Computed values

Crystal & Theory & Valence offset (film less substrate) [eV] & Conduction offset (film less substrate) [eV] \\
\hline
Pna21 ZnCl2(110) on Fd-3m ZnGa2O4(111) & r²SCAN+rVV10 with HSE06 band edges & -0.921 & 0.227 \\